Simulation summary

NiAs-type SnCu(10-10) slab, 7.1 Å thick film | PBEsol | surface energy γ 1.0 J/m²
GaBP2(100) slab (#115), 15.8 Å thick film | LDA (remark: doubtful: it includes the strain energy of another functional's geometry) | surface energy γ 1.2 J/m²
gallium antimonide (GaSb), (110) face, 17.6 Å thick film | PBE | surface energy γ 0.5 J/m²
W3Ge2Si4(100) slab (#12), 11.8 Å thick film | PBE (remark: doubtful: it includes the strain energy of another functional's geometry) | surface energy γ 2.2 J/m²